* solid Fe(C5H4I)(C5H5) (C5H4I has SMILES Ic1cc[cH-]c1), molecular crystal, space group Pc, 4 formula units per primitive cell: rev-vdW-DF2 (remark: this method missed its lab check on differences between like compounds; probably too high, as the crystal has no thermal expansion or disorder) entropy change from crystal to vapour at 298 K and a pressure of 1 bar 197 J/(mol K)
* fragmentation of adsorbed SiHCl3 into adsorbed SiCl3 and one hydrogen adatom on the Si-terminated (112) face of tetragonal MoSi2 with silicon predeposited at an areal density of 16.9 atoms/nm², in-plane cell area 1.24 nm²: harmonic transition-state theory on optB88-vdW//rev-vdW-DF2 (remark: the same calculation in rev-vdW-DF2 missed its lab check on clean surfaces' barriers; the surface itself rearranges; the layer rearranges into a lower form than its reference; the layer has a lower arrangement that the search missed; counts from the reactant's rearranged layer; may be too fast, as any rise to the separated fragments isn't counted) log₁₀ of the forward rate constant k_f (s⁻¹) at 200 °C 9.2, log₁₀ of the forward rate constant k_f (s⁻¹) at 300 °C 9.8, log₁₀ of the forward rate constant k_f (s⁻¹) at 400 °C 10.2
* amorphous In-Ga-Zn oxide (In:Ga:Zn = 1:2:1), O atom (bonded to 1 In, 1 Ga and 2 Zn at 1.88 to 2.37 Å), defect-free, quenched sample 5: LAK on r2SCAN geometries (remark: such values missed their lab check; a learned potential made the glass) ¹⁷O quadrupole coupling constant (C_Q) -2.41 MHz
* CHOH adsorbate on Ru(0001) precovered with acetylacetonate (acac) at an areal density of 2.5 nm⁻², 1.59 nm² cell, acac: acetylacetonate: rev-vdW-DF2 (remark: this method missed its lab check on clean surfaces; an adsorbed state may be short-lived; the clean surface's cell may differ in width) change in E_ads with respect to the pristine surface (positive = less strongly bound) 0.06 eV
* wurtzite AlN with Mg on 25% of the cation sites and Ta on 12.5% of the cation sites, (0001) film at -3% biaxial strain, one quasi-random Al30Mg12Ta6N48 cell, uniform polarization reversal through the layered hexagonal structure: DFT-LDA (remark: not checked against measurements) barrier height for polarization switching 425.1 meV per formula unit, energy difference between the reversed and initial states at fixed dopant positions -1.0 meV per formula unit, P_sp (half the switching charge along c) 139.6 μC cm⁻²
* hexagonal tungsten carbide (space group P-6m2), Ga-for-C substitution, chemical-potential range limited by precipitation of the pure elements or by vacancies forming spontaneously, without other compounds as competing phases: DFT (r2SCAN) (remark: not checked against measurements) dissolution energy of Ga from bulk Ga (W-rich) 5.55 eV, dissolution energy of Ga from bulk Ga (C-rich) 6.01 eV
* glassy InGaZnO4, In atom (bonded to 5 O; 3.20 Å from the defect) at an O vacancy with one H 2.2 Å away (charge -1; as H on metal; the missing O was bonded to 1 In, 1 Ga and 1 Zn; the metals nearest to the vacant site are In at 1.6 Å, Ga at 1.7 Å, Zn at 2.5 Å, Zn at 2.7 Å and Ga at 3.7 Å): DFT (r2SCAN) (remark: not checked against measurements; a learned potential made the glass; metals trap two of the electrons, and in HSE06 such forms are almost never as stable as charge +1; without the cell's charged background, about 0.2 eV higher per unit of positive charge; with the core hole its sign may differ) initial-state In 1s core-level binding energy shift relative to the In average in the defect-free film -0.08 eV, initial-state chemical shift of the In 1s XPS binding energy from the same atom's defect-free value -0.48 eV
* isolated Ti adatom on Ag(111) under 3% biaxial tensile strain: RPBE (remark: the same calculation in r2SCAN+rVV10 missed its lab check on metal adatoms) adatom adsorption energy E_ads (gas-phase atom as zero, negative if bound) -2.173 eV
* bare monoclinic HfO2(-111), ligand transfer O* + SiF4 → O-SiF3* + F*, which hands F to a top Hf atom (originally bonded to 6 O), 1.31 nm² cell: ωB97M-V//r2SCAN+rVV10 (remark: not checked against measurements; a higher saddle may lie on the way; the saddle covers only a later part of the step) activation barrier relative to the adsorbed state 0.13 eV, TS energy relative to separated reactants -2.00 eV
* amorphous In-Ga mixed oxide with a molar In-to-Ga ratio of 2:1, O atom (bonded to 4 In; 3.01 Å from the defect) at interstitial H (charge -1; as a hydroxyl; nearest metals Ga at 2.4 Å, In at 2.5 Å, In at 2.7 Å, In at 2.7 Å and In at 2.8 Å): DFT (r2SCAN) (remark: not checked against measurements; a learned potential made the glass; metals trap two of the electrons, and in HSE06 such forms are almost never as stable as charge +1; without the cell's charged background, about 0.2 eV higher per unit of positive charge; with the core hole its sign may differ) initial-state O 1s core-level binding energy shift relative to the O average in the defect-free film -0.20 eV, initial-state chemical shift of the O 1s XPS binding energy from the same atom's defect-free value -0.31 eV
* amorphous In-Zn mixed oxide with a molar In-to-Zn ratio of 1:2, O atom (neighbours Zn at 1.94 Å (which has 4 O), Zn at 2.03 Å (5 O), In at 2.11 Å (5 O), Zn at 2.11 Å (3 O); 2.76 Å from the defect) at interstitial H (charge -1; as H on metal; nearest metals Zn at 1.6 Å, Zn at 1.9 Å, In at 2.2 Å, Zn at 3.0 Å and In at 3.4 Å): HSE06 ΔSCF on r2SCAN geometries (remark: not checked against measurements; a learned potential made the glass; usually not the lowest form at this charge; without the cell's charged background, about 0.2 eV higher per unit of positive charge) ΔE_B(O 1s) with respect to the pristine-film O average 0.13 eV
* interstitial metal atom, Ir, in a-SiN:H with hydrogen concentration of 20 at.%, total charge 0, sample mean over the set of cells: DFT (r2SCAN) (remark: the glass is a bond-switching model) QTAIM charge of Ir at the transition state of migration -0.27 e
* HBr on NH2-functionalized α-cristobalite SiO2(101) (4.9 NH2 per nm²), adsorbed without dissociation, 0.61/nm²: HSE06-D3//r2SCAN+rVV10 (remark: not checked against measurements; the surface is metastable, as it has a lower form; at best metastable, as a reacted form is lower in r2SCAN+rVV10) adsorbate binding energy E_b (more negative = stronger binding) -0.45 eV
* clean TiN(100), ordered monolayer of the carboxylic acid C12H24O3 (R-COOH → RCOO* + ½ H2, R = 11-hydroxyundecyl), coverage 4.48 molecules nm⁻², 2 per surface cell: optB88-vdW on rev-vdW-DF2 geometries (remark: not checked against measurements; noisy by about 0.05 eV) bare-surface work function Φ_0 3.19 eV
* Al2O3(1-102) (α phase, clean surface), ordered monolayer of the phosphonic acid C10H6F17O3P (R-PO(OH)2 → RPO3H* + H*, R = 1H,1H,2H,2H-perfluorodecyl, H* on a surface anion), coverage 2.05 molecules nm⁻², 1 per surface cell: BEEF-vdW on rev-vdW-DF2 geometries (remark: not checked against measurements) ΔE_rxn per molecule (vs uncoated surface + gas, negative if favourable) -4.31 eV
* Cl-doped ML MoS2, 1.4 nm⁻² of Cl on S sites, recoil ejection of Cl from the surface, PKA: outermost Cl with 3 Cl–Mo bonds to the surface, E_PKA = 3.066 eV, direction: outward normal, cell: 1.40 nm², temperature: 0 K, one trajectory: r2SCAN molecular dynamics (remark: the fragment may still share charge with the slab where its flight was stopped) magnetisation integrated within the Cl's atomic spheres at t = 14.46 fs 0.00 μ_B, magnetisation integrated within the Cl's atomic spheres at t = 27.32 fs 0.08 μ_B, magnetisation integrated within the Cl's atomic spheres at t = 44.92 fs 0.08 μ_B, magnetisation integrated within the Cl's atomic spheres at t = 65.51 fs 0.13 μ_B, magnetisation integrated within the Cl's atomic spheres at t = 85.65 fs 0.25 μ_B, magnetisation integrated within the Cl's atomic spheres at t = 115.37 fs 0.37 μ_B
* In/β-Mo2N(001) (single adatom, clean surface): RPBE (remark: the same calculation in r2SCAN+rVV10 missed its lab check on barriers) ΔE_hop, easy direction 0.399 eV
* h-BN (space group P63/mmc), Be on B's site next to Si on B's site, at the measured lattice, charge -1, spin 1/2, about C1 symmetry, nucleus: Be with 3 N at 1.54 to 1.58 Å, part of the defect, 2.51 Å from the atom with the most spin: hybrid DFT (HSE06) (remark: this charge is never the stable one) ⁹Be Fermi contact parameter 0.36 MHz, ⁹Be anisotropic hyperfine parameter b (A∥ = a + 2b) -0.43 MHz, ⁹Be quadrupole coupling constant 2.41 MHz, EFG asymmetry (V_xx − V_yy)/V_zz 0.12, site spin magnetisation (Voronoi-cell integration) 0.004 electrons, PAW-sphere p spin population of the atom -0.001 electrons
* an O vacancy with added N near the interface of amorphous HfO2 on amorphous SiO2, 5.5 Å into the amorphous HfO2 from interface 1: hybrid DFT (HSE06) (remark: one site in one model) net spin magnetic moment in charge state 0 1 μ_B, closest-neighbor bond length of the N atom, to Hf, charge state 0 2.104 Å, IAO partial charge on N (charge state 0) -0.63 e, highest Hirshfeld atomic spin density, on N, q = 0 0.74 μ_B
* aqueous conversion of [Pb(C2H4NO2)(OH)(H2O)] (distorted seesaw, singlet, ligand bound by 1 amine N and 1 carboxyl O) to [Pb(C2H4NO2)(OH)(H2O)2] (seesaw, singlet, ligand bound by 1 carboxyl O), balanced by liquid water; ligand, in any protonation state: glycinate: r2SCAN-D4/SMD//B3LYP-D4 with no outer waters (remark: not checked against measurements) standard-state Gibbs free energy change (25 °C) 24.6 kJ/mol
* gaseous SiO2, name: silicon dioxide: binary-encounter-Bethe (BEB) theory on G0W0 levels//ωB97X-D3(BJ) (remark: not checked against measurements) 15 eV total electron ionisation (EI) cross-section 0.348 Å², 20 eV total electron ionisation (EI) cross-section 1.61 Å², 30 eV total electron ionisation (EI) cross-section 3.41 Å², 50 eV total electron ionisation (EI) cross-section 5.12 Å², 70 eV total electron ionisation (EI) cross-section 5.65 Å², 100 eV total electron ionisation (EI) cross-section 5.71 Å²
* gaseous C6H5Br, name: bromobenzene: G0W0@ωB97X-D3(BJ)//ωB97X-D3(BJ) binding energy of occupied level 7 counted down from the HOMO, degenerate levels counted once 13.3 eV, binding energy of occupied level 8 counted down from the HOMO, degenerate levels counted once 14.4 eV, binding energy of occupied level 9 counted down from the HOMO, degenerate levels counted once 15.0 eV, binding energy of occupied level 10 counted down from the HOMO, degenerate levels counted once 15.6 eV, binding energy of occupied level 11 counted down from the HOMO, degenerate levels counted once 15.9 eV, binding energy of occupied level 12 counted down from the HOMO, degenerate levels counted once 17.6 eV
* Ba-doped monoclinic Hf0.25Zr0.75O2 (P21/c) with Ba on 6.25% of cation sites and charge-compensating vacancies on 3.12% of O sites, fully relaxed Zr23Hf7Ba2O62 supercell, one special quasi-random structure: DFT (r2SCAN) (remark: not checked against measurements) ΔE vs. Pca2_1 -25.5 meV per formula unit
* amorphous In-Ga-Zn-O (In:Ga:Zn = 2:1:3), O atom (bonded to 1 In and 4 Zn; 3.13 Å from the defect) at an O vacancy (charge +2; the missing O was bonded to 2 In and 1 Zn; nearest metals Zn at 2.4 Å, Zn at 2.6 Å, In at 2.7 Å, In at 3.0 Å and In at 3.1 Å): DFT (r2SCAN) (remark: not checked against measurements; a learned potential made the glass; without the cell's charged background, about 0.2 eV higher per unit of positive charge; with the core hole its sign may differ) initial-state O 1s core-level binding energy shift relative to the O average in the defect-free film 1.00 eV, initial-state chemical shift of the O 1s XPS binding energy from the same atom's defect-free value 0.23 eV
* H3O⁺-mediated Si–O bond hydrolysis in Si(OH)2F–OSi(OH)3 (SiO2 cluster model) in aqueous solution, 1 further explicit water, etchant at 1 mol/L, associative path: LC-ωPBE-D3(BJ)/SMD//B3LYP-D4 (remark: this method missed its lab check; with so few waters the barrier may be far off) activation free energy at 25 °C (largest rise from the reactants or any earlier minimum) 90.7 kJ/mol, common logarithm of the transition-state theory (TST) rate per bond per second in 1 molar etchant at 25 °C -3.1
* aqueous Si-C hydrolysis of low-k OSG (cluster model SiF3-CH3), associative route in pure H₂O, 6 explicit waters in addition to the reactants: B3LYP-D4/C-PCM (remark: this method missed its lab check) ΔG(lower → upper point) at T = 25 °C using the barrier-determining pair from ωB97M-V 144.9 kJ/mol
* clean m-WO3(001), etch step CF4(g) → CF3 (on 1 O) + F (on 1 W) (CF4 breaking its C-F bond), surface area of 1.08 nm² per cell: HSE06-D3(BJ)//r2SCAN+rVV10 (remark: not checked against measurements; a lower path may exist) activation barrier relative to the adsorbed state 3.05 eV, TS energy relative to separated reactants 2.80 eV, reverse reaction barrier with an intermediate as the initial state 2.82 eV, overall energy barrier (largest energy rise from any state to any later state) 3.05 eV
* the reaction Ti(N(CH3)2)2Cl2* → Ti(N(CH3)2)2Cl* + Cl* on Si-terminated C54-TiSi2(111) precovered with 5.1 I per nm², 1.36 nm² cell: rev-vdW-DF2 (remark: this method missed its lab check on clean surfaces' barriers; the barrier may be too high, as the path starts above the reactants' lowest state; the layer rearranges into a higher form than its reference, and a lower one may exist; it binds differently on the clean surface) ΔΔE_TS (covered − clean, each vs. gas phase) 0.64 eV
* reaction [V(H2O)6]³⁺ + C2H6O7P2²⁻ ⇌ [V(C2H6O7P2)(H2O)4]⁺ + 2 H2O in aqueous solution, ligand, in any protonation state: 1-hydroxyethane-1,1-diphosphonate: ωB97M-V/SMD//B3LYP-D4 with 12 explicit outer waters (remark: this method missed its lab check; the method's mean absolute error on like measurements is 2.5 log units) log10 of the complex formation constant at 25 °C 8.0, standard molar Gibbs energy of reaction at 25 °C -45.6 kJ/mol
* amorphous In-Ga-Zn-O (In:Ga:Zn = 4:1:1), O atom (neighbours Ga at 1.80 Å (which has 4 O), Ga at 1.91 Å (5 O), In at 2.08 Å (5 O)), quenched, defect-free, sample ID 6: r2SCAN ΔSCF (remark: not checked against measurements; a learned potential made the glass) ΔE_B(O 1s) with respect to the pristine-film O average 0.45 eV
* cubic silicon (space group Fd-3m), Re replacing Si at the 90° Lomer dislocation, Burgers vector 1/2⟨110⟩, line along ⟨110⟩, glide plane (001), core structure: 5/7 ring, one defect per 15.4 Å of line: HSE06 on r2SCAN geometries (remark: not checked against measurements; the crystal between the cell's cores is strongly sheared) lowest-formation-energy charge state in the dislocation core, E_F at midgap -1 e, ground-state charge of the defect in bulk material away from the dislocation, E_F at the middle of the band gap -1 e, core-site defect level (0/-1) above bulk E_v 0.44 eV, bulk defect level (0/-1) above E_v 0.48 eV
* gas-phase reaction Pt(NH2)F5 + NH3 → Pt(NH2)2F4 + HF: transition-state theory with Eckart tunneling on ωB97M-V//ωB97X-D3(BJ) (remark: this method missed its lab check on rates; needs a change of spin, so may be far slower; overstated, as the saddle lies below the reactants; a path in another spin may be far faster; strong spin-orbit coupling is left out) log10 of the high-pressure-limit rate constant (cm³ molecule⁻¹ s⁻¹) for the triplet pathway at 100 °C -11.2, log10 of the high-pressure-limit rate constant (cm³ molecule⁻¹ s⁻¹) for the triplet pathway at 200 °C -11.4, log10 of the high-pressure-limit rate constant (cm³ molecule⁻¹ s⁻¹) for the triplet pathway at 300 °C -11.5, log10 of the high-pressure-limit rate constant (cm³ molecule⁻¹ s⁻¹) for the triplet pathway at 400 °C -11.5